Calculated properties

[r2SCAN-D4/SMD//B3LYP-D4] Sc-N bond breaking by H3PO4(aq) in ScN modeled as a ScF2(H2O)-NHSc(OH)2(H2O) cluster, microsolvated by 3 extra waters, 1 mol/L etchant, metal binds the entering ligand first (remark: this method missed its lab check; the change with temperature is unreliable; the metal has fewer neighbors than in many solids, so may react far more easily than its film; the metal may hold too few waters; ωB97M-V's barriers on metals are below measured ones; forms with a further bridge, which can be much lower, were left out): log₁₀(k_TST/s⁻¹) per bond (80 °C, [etchant] = 1 M) = 4.9, log₁₀(k_TST/s⁻¹) per bond (160 °C, [etchant] = 1 M) = 6.4
[PBE0-D3(BJ)/SMD//B3LYP-D4] the aqueous cleavage of the Si-Ge bond of SiH(GeH3)2-GeH3 (a cluster model of SiGe) by water (helped by H3PO4), 3 further explicit waters, etchant at 1 mol/L, direct path with no adduct (remark: this method missed its lab check; the change with temperature is unreliable; ωB97M-V's barriers for Ge and SiGe are far above those from measured etch rates): log₁₀(k_TST/s⁻¹) per bond (80 °C, [etchant] = 1 M) = -8.5, log₁₀(k_TST/s⁻¹) per bond (160 °C, [etchant] = 1 M) = -6.4
[LC-ωPBE-D3(BJ)/SMD//B3LYP-D4] Si-Ge bond breaking by HF(aq) in SiGe modeled as a SiH2(GeH3)-GeH3 cluster, 1 further explicit water, etchant at 1 mol/L, associative path (remark: this method missed its lab check; the change with temperature is unreliable; ωB97M-V's barriers for Ge and SiGe are far above those from measured etch rates): log₁₀(k_TST/s⁻¹) per bond (80 °C, [etchant] = 1 M) = -10.9
[r2SCAN-D4/SMD//B3LYP-D4] aqueous oxidation of the Si-Si bond of SiH2-SiH2 in the ring SiH2(SiH2)4 (a cluster model of amorphous silicon) by peracetic acid, 1 M etchant, +3 explicit H2O, multi-step oxidation (remark: this method missed its lab check; the change with temperature is unreliable): log₁₀(k_TST/s⁻¹) per bond (80 °C, [etchant] = 1 M) = -0.7
[PBE0-D3(BJ)/SMD//B3LYP-D4] reaction of Si(OH)2F-NHSiH3 (Si3N4 cluster model) with two HF in water to break the Si–N bond, 3 more waters included explicitly, 1 mol dm⁻³ etchant with its components already associated, proceeds associatively (remark: this method missed its lab check; the change with temperature is unreliable; ωB97M-V's Si-N barriers are far below those from measured etch rates): log₁₀(k_TST/s⁻¹) per bond (80 °C, [preassociated etchant] = 1 M) = 4.4
[PBE0-D3(BJ)/SMD//B3LYP-D4] aqueous cleavage of the Si-C bond of SiF3-CH2F (a cluster model of a low-k film, as made or after a plasma) by acid hydrolysis with H3O⁺, 1 M etchant, 3 more waters treated explicitly, associative channel (remark: this method missed its lab check; the change with temperature is unreliable; probably too high, as the hydronium must stay beside the bond): log₁₀(k_TST/s⁻¹) per bond (80 °C, [etchant] = 1 M) = -13.2, log₁₀(k_TST/s⁻¹) per bond (160 °C, [etchant] = 1 M) = -10.4
[r2SCAN-D4/SMD//B3LYP-D4] Si–C bond-breaking reaction of Si(OH)2F-CH2SiH3 (a cluster modeling SiC or SiCO) with NH2O⁻ in water, 1 M etchant, 3 more waters treated explicitly, associative channel (remark: this method missed its lab check; the change with temperature is unreliable; B3LYP-D4 and ωB97M-V disagree, so the saddle may be misplaced): log₁₀(k_TST/s⁻¹) per bond (80 °C, [etchant] = 1 M) = -7.1
[PBE0-D3(BJ)/SMD//B3LYP-D4] reaction of the OH⁻ ion with GeH(SiH3)(OH)-H (a cluster model of SiGe) in water that breaks the Ge-H bond, 1 M etchant, 3 more waters treated explicitly, associative channel (remark: this method missed its lab check; rough, as its top isn't a saddle; ωB97M-V's barriers for Ge and SiGe are far above those from measured etch rates): log₁₀(k_TST/s⁻¹) per bond (25 °C, [etchant] = 1 M) = -4.0
[LC-ωPBE-D3(BJ)/SMD//B3LYP-D4] reaction of the silicon oxynitride model cluster Si(OSiH3)2(NH2)-NHSiH3 with aqueous H2PO4⁻ to break the Si–N bond, 1 M etchant, 3 more waters treated explicitly, associative channel (remark: this method missed its lab check; the change with temperature is unreliable; probably overstates the barrier, as another protonated group would leave first; ωB97M-V's Si-N barriers are far below those from measured etch rates): log₁₀(k_TST/s⁻¹) per bond (80 °C, [etchant] = 1 M) = 5.2, log₁₀(k_TST/s⁻¹) per bond (160 °C, [etchant] = 1 M) = 4.6
[PBE0-D3(BJ)/SMD//B3LYP-D4] reaction SiH(SiH3)2-SiH3 + F⁻ (Si-Si cleavage, aqueous, Si cluster model), 1 further explicit water, etchant at 1 mol/L, associative path (remark: this method missed its lab check; the change with temperature is unreliable; with so few waters the barrier may be far off): log₁₀(k_TST/s⁻¹) per bond (80 °C, [etchant] = 1 M) = -0.7
[ωB97M-V/C-PCM//B3LYP-D4] H3O⁺-mediated Si–N bond hydrolysis in Si(OH)3–N(CH3)SiH3 (SiCN cluster model) in aqueous solution, 1 M etchant, 3 more waters treated explicitly, associative channel (remark: this method missed its lab check; the change with temperature is unreliable; ωB97M-V's Si-N barriers are far below those from measured etch rates): log₁₀(k_TST/s⁻¹) per bond (80 °C, [etchant] = 1 M) = 6.8, log₁₀(k_TST/s⁻¹) per bond (160 °C, [etchant] = 1 M) = 6.1
[r2SCAN-D4/SMD//B3LYP-D4] aqueous HO2⁻ oxidizing the Si-Si bond of the SiGe model cluster SiF3-Si(GeH3)3, 1 M etchant, +3 explicit H2O, multi-step oxidation (remark: this method missed its lab check; the change with temperature is unreliable; another path, with a much lower barrier, may be taken instead): log₁₀(k_TST/s⁻¹) per bond (80 °C, [etchant] = 1 M) = 7.4
[ωB97M-V/C-PCM//B3LYP-D4] the aqueous cleavage of the Si-Si bond of SiH2-Si on an edge of a ten-atom cage cut from silicon and capped with H, as on a (100) face (a cluster model of silicon) by HF with H3O⁺, 3 further explicit waters, etchant at 1 mol/L, its parts already together, direct path with no adduct (remark: this method missed its lab check; the change with temperature is unreliable): log₁₀(k_TST/s⁻¹) per bond (80 °C, [preassociated etchant] = 1 M) = -11.0
[r2SCAN-D4/SMD//B3LYP-D4] the aqueous cleavage of the Si-H bond of SiH3-H by OH⁻ with N(CH3)4⁺, 3 further explicit waters, etchant at 1 mol/L, its parts already together, associative path (remark: this method missed its lab check; the change with temperature is unreliable; rough, as its top isn't a saddle): log₁₀(k_TST/s⁻¹) per bond (80 °C, [preassociated etchant] = 1 M) = 5.1
[ωB97M-V/C-PCM//B3LYP-D4] aqueous reaction of water with the SiO2 model cluster Si(OH)F2-OSiH3 that breaks the Si–O bond, neat H₂O, associative path, 2 added explicit H₂O (remark: this method missed its lab check; the change with temperature is unreliable): log10 of the per-bond transition state theory rate in s⁻¹ at 80 °C in pure H2O = 3.3, log10 of the per-bond transition state theory rate in s⁻¹ at 160 °C in pure H2O = 3.6
[DLPNO-CCSD(T)/CBS//B3LYP-D4 plus ωB97M-V/SMD solvation] wet-etch step in which aqueous OH⁻ breaks the Si-O bond of the SiO2 cluster model Si(OH)2F-OSiH3, 1 M etchant, 4 more waters treated explicitly, associative channel (remark: this method missed its lab check; the change with temperature is unreliable): log₁₀(k_TST/s⁻¹) per bond (80 °C, [etchant] = 1 M) = 2.9